DFT results

Compound, Space group, System, Functional, Remark, ⁸⁷Sr Fermi contact constant a [MHz], b(⁸⁷Sr) (hyperfine convention A∥ = a + 2b) [MHz]
ordered Hf0.5Zr0.5O2, Pc, "Sr_Hf defect, polar orthorhombic phase, Hf and Zr in alternate (001) planes, charge -1, spin 1/2, about C1 symmetry, nucleus: Sr with 8 O at 2.32 to 3.06 Å, part of the defect, 2.34 Å from the atom with the most spin", DD-PBE0 on HSE06 geometries, this charge is never the stable one; the isotropic part lacks core polarization, -18.5, -6.82
HfO2, Pca21, "Sr_Hf-N_O, charge 0, spin 1/2, on the O site with 3 Hf at a mean 2.10 Å, about C1 symmetry, nucleus: Sr with 7 O at 2.34 to 2.92 Å and 1 N at 2.71 Å, part of the defect, 2.71 Å from the atom with the most spin", r2SCAN on HSE06 geometries, the electron may be partly the host's own; the isotropic part lacks core polarization, 0.65, -0.36